Crystal  System  Theory  Remark  log10 of the pseudo-first-order Eyring rate constant per bond in s⁻¹ at 80 °C and 1 mol/L etchant
F⁻ attack on the germanium model cluster Ge(GeH3)(OH)2-GeH3 with Ge–Ge bond rupture in aqueous solution  2 further explicit waters, etchant at 1 mol/L, associative path  LC-ωPBE-D3(BJ)/SMD//B3LYP-D4  this method missed its lab check; the change with temperature is unreliable; ωB97M-V's barriers for Ge and SiGe are far above those from measured etch rates  -6.2